Simulation summary

1. CuZnW2O8 (space group P-1, No. 2): r2SCAN+U (remark: the magnetic order is undecided) largest atom-resolved magnetic moment 0.70 μ_B, magnetisation μ_0M 0.09 T, FM stabilisation energy against the most favourable competing order -1 meV per magnetic atom
2. Cu2HgSnTe2S2 (space group C2, No. 5): r2SCAN+rVV10 calculated density 6.33 g/cc, energy above the convex hull of competing phases 53 meV per atom, cohesive energy 3.21 eV atom⁻¹, total density of states (TDOS) at E_F 0.00 per eV per atom
3. LaNiZn11 (space group C2/m): r²SCAN total magnetic moment per atom 0.00 μB per atom
4. In4Bi3As (space group P-43m, No. 215): PBEsol compression modulus 39 GPa
5. Ag2GaAlTe4 (space group I-4, No. 82), temperature: 300: HSE06 lattice thermal cond. κ_latt ∥ c (T = 300 K, HSE06, Boltzmann eq.) 1.95 W/mK
6. YSc2N3 (space group P-3m1): HSE06, with r2SCAN's spin-orbit correction calculated energy gap of the photodiode's absorbing layer 0.89 eV
7. Y5Al2O2 (space group Imma, No. 74): r²SCAN clean-limit λ_L (r2SCAN, SOC-corrected where applicable) 119 nm, coherence length ξ of the defect-free superconductor from r2SCAN, with any correction for spin-orbit interaction 528 nm, λ × mean-squared phonon energy 166 meV², logarithmic average phonon frequency ω_log in r2SCAN, including any spin-orbit correction 10.7 meV
8. HfTi4Se10 (space group C2/m, No. 12): r2SCAN+D4 shear modulus G 23 GPa, E 56 GPa
9. SrGa2As2 (space group P2/m, No. 10): r2SCAN+rVV10 compression modulus 59 GPa
10. Cu2ZnGeSe2S2 (space group C2): AMSET without the carriers' screening of phonons (r2SCAN's bands fitted to HSE06's, with spin-orbit coupling) relative contribution of polar optical phonons to electron scattering in the pure crystal at 600 K 93 %, best-to-worst-axis S²σ ratio at 600 K from AMSET, at the electron concentration that maximizes the best-axis S²σ 1.2, AMSET-calculated best-axis power factor (PF) at 600 K, maximized over electron concentration 12.9 μW/(cm K²), n-type electrical conductivity from AMSET at a carrier density of 10¹⁹ cm⁻³ and T = 600 K 232 S/cm, AMSET carrier mobility at an n-type doping level of 10¹⁹ cm⁻³ and T = 600 K 145 cm²/Vs
11. Sr2NiIrO6 (space group I4/m, No. 87): r²SCAN calculated density 7.18 g/cc, energy above the convex hull of competing phases -33 meV per atom, cohesive energy 5.16 eV atom⁻¹
12. D023 ZrAl3 (space group I4/mmm): r²SCAN calculated density 4.15 g/cc, energy above the convex hull of competing phases -70 meV per atom, cohesive energy 4.64 eV atom⁻¹, total density of states (TDOS) at E_F 0.24 per eV per atom; vs measured: density = 4.1 g/cm³ (tetragonal)